compound  space group  case  theory  remark  result
silicon nitride Si-N hydrolysis (aqueous, H2PO4⁻-assisted, cluster model Si(NHSiH3)2(NH2)-NH2)  -  1 M etchant, 3 more waters treated explicitly, associative channel  r2SCAN-D4/SMD//B3LYP-D4  this method missed its lab check; ωB97M-V's Si-N barriers are far below those from measured etch rates  activation free energy at 25 °C (largest rise from the reactants or any earlier minimum) 52.9 kJ/mol; base-10 logarithm of the per-bond Eyring rate in s⁻¹ at 25 °C and an etchant concentration of 1 mol L⁻¹ 3.5
α-Al2O3  R-3c  interstitial Cu, charge 0, spin 1/2, about C1 symmetry, nucleus: Cu with 6 O at 2.01 to 2.35 Å and 2 Al at 2.12 to 2.28 Å, part of the defect, 2.12 Å from the atom with the most spin  PBEsol on HSE06 geometries  this charge is never the stable one  spin density integrated over the atom's Voronoi cell 0.200 electrons
rutile TiO2 with 2 Al_Ti and 1 V_O per 16-f.u. cell  -  lowest arrangement found, (101) film at 0% biaxial strain, space group Fmm2, the ideal rutile cell's axes  r2SCAN+rVV10  not checked against measurements; functionals give different space groups; for one orientation of the dopants  a-axis lattice constant 4.569 Å; b-axis lattice constant 4.568 Å; unit-cell edge length c 2.941 Å; V/f.u. 30.68 Å³; maximum lattice angle deviation from 90° 1.1 degrees
Ta(110) with 0.8 Cl per nm² on its terrace  -  etch step *TaCl3 + *Cl → TaCl4(g) (the Ta is an adatom, and takes Cl from the terrace), 1.23 nm² cell  transition-state theory on r2SCAN+rVV10  not checked against measurements; a higher saddle may lie on the way; its electronic state is in doubt; the products lie above the transition state  log10[k(25 °C)/s⁻¹] for crossing the barrier -0.6; log10[k(250 °C)/s⁻¹] for crossing the barrier 5.2; log10[k(600 °C)/s⁻¹] for crossing the barrier 8.3
unsupported (010) nanosheet comprising 6 cationic layers of antipolar Pbca-ZrO2  -  hkl for a 10.1 × 5.3 × 5.1 Å cell, ε_biax = +1.5%, bare  r2SCAN+rVV10  this method missed its lab check  interlayer relaxation between cation layers 1 and 2 relative to the bulk (numbered from the surface, averaged over both faces) -4.0 %; interlayer relaxation between cation layers 2 and 3 relative to the bulk (numbered from the surface, averaged over both faces) 0.5 %; interlayer relaxation between cation layers 3 and 4 relative to the bulk (numbered from the surface, averaged over both faces) 0.4 %
Co at the coincidence interface of Cu(111) with Si-terminated 3C-SiC(111)  -  one solute atom per 0.72 nm², matched at 13:9 surface cells, rotated by 13.9°, SiC strained by -1.4% and -1.4%  DFT-PBEsol  not checked against measurements; an idealized interface, with no sites tried inside the SiC  minimum segregation energy over all sites, relative to a substitutional site in bulk Cu (negative if bound) -0.46 eV
model SiOCH: methylated a-SiO2, 2.8 Si-CH3 nm⁻², 1.4 OH nm⁻²  -  reaction C-H* + RuO4 → C-(RuO4·H)* at a full inhibitor layer of acetic acid (bound by AcOH + OH* → C2H3O2* + H2O; 0.7 per nm²), lateral cell area 1.45 nm², under 10 Pa of gas  transition-state theory on optB88-vdW//r2SCAN+rVV10  not checked against measurements; one patch of a glass that a learned potential made; the product can fall back, so it assumes a further step that takes 1 s; the slab may have a lower form; with estimated vibrations  log10(r_net / s⁻¹) per site at 150 °C, competing reactions neglected -6.8; log10(r_net / s⁻¹) per site at 250 °C, competing reactions neglected -6.2; log10(r_net / s⁻¹) per site at 350 °C, competing reactions neglected -7.2
amorphous InGaZnO4 of low density (5.53 g/cm³)  -  Ga atom (bonded to 4 O; 2.44 Å from the defect) at interstitial H (charge -1; as a hydroxyl; nearest metals Zn at 2.4 Å, Ga at 2.4 Å, Ga at 2.5 Å, Ga at 2.6 Å and In at 2.7 Å)  DFT-r2SCAN  such values missed their lab check; a learned potential made the glass; metals trap two of the electrons, and in HSE06 such forms are almost never as stable as charge +1; includes a lasting rearrangement of the glass  ⁷¹Ga quadrupole coupling constant (C_Q) 13.9 MHz; electric field gradient asymmetry parameter 0.89
M-phase (P21/c) HfO2 (-111) film with 5 layers of metal ions and vacuum on both sides  -  after adsorption of 5 H2O per 44 Å² on each of the two surfaces  one-shot HSE06 on r2SCAN+rVV10 orbitals and geometries  not checked against measurements  energy measured from the monoclinic (P21/c) bulk and a reservoir of free H2O at 0 K -137.1 meV per cation
Ru  #194  F atom adsorption on the (0001) surface, F at a mid-terrace hcp site, coordinated to 3 terrace Ru atoms, one F every 8.1 Å along the step direction, B-type step (close-packed, triangular microfacet), unreconstructed stepped (01-19) surface with alternating A/B steps and terraces averaging 10.5 Å wide  DFT-PBEsol  not checked against measurements  E − E(most stable terrace site) 0.12 eV
Mo  #229  Ta replacing Mo at the peak of the γ-surface path for a 1/2[1-11] displacement on (110)  RPBE on r2SCAN geometries  not checked against measurements  E_seg at the site nearest the fault plane, negative for binding 0.024 eV; segregation energy at the lowest-energy site near the fault (negative = bound) 0.012 eV
amorphous In-Ga oxide (In:Ga = 2:1)  -  O atom (bonded to 1 In and 2 Ga; 3.88 Å from the defect) at an O vacancy (charge +2; the missing O was bonded to 3 In and 1 Ga; nearest metals Ga at 2.1 Å, In at 2.2 Å, In at 2.6 Å, In at 2.6 Å and Ga at 3.3 Å)  DFT-r2SCAN  not checked against measurements; a learned potential made the glass; without the cell's charged background, about 0.2 eV higher per unit of positive charge; with the core hole its sign may differ  O 1s binding energy shift in the initial-state approximation, relative to the O mean in the pristine film 0.94 eV; change in the atom's initial-state O 1s binding energy on introducing the defect 0.47 eV
dissociation of adsorbed CCHCHCHCHC into 2 adsorbed CHCHC on the Si-terminated Mo3Si(110) surface  -  -  rev-vdW-DF2  this method missed its lab check  forward barrier Ea,fwd, referenced to the adsorbed reactant 1.14 eV
an isolated pair of neutral C and Rb atoms  -  lowest electronic state found, head-on collision, by centre-of-mass energy  scalar-relativistic CCSD(T)  not checked against measurements  r_min(E = 1 eV) 1.852 Å; r_min(E = 3 eV) 1.648 Å; r_min(E = 10 eV) 1.341 Å; r_min(E = 30 eV) 1.089 Å; r_min(E = 100 eV) 0.834 Å; r_min(E = 300 eV) 0.599 Å
SiBr2I2* → SiBr2I* + I* on the Si-terminated tetragonal MoSi2(112) surface  -  -  optB88-vdW//rev-vdW-DF2  the same calculation in rev-vdW-DF2 missed its lab check; an adsorbate has partly split  forward barrier Ea,fwd, referenced to the adsorbed reactant 0.50 eV
additional In atom in F-doped silica glass (SiOF) with 7% F  -  EF = (E_VBM + E_CBM)/2  DFT-r2SCAN  not checked against measurements; the glass is a bond-switching model  energetically favoured charge state 1 e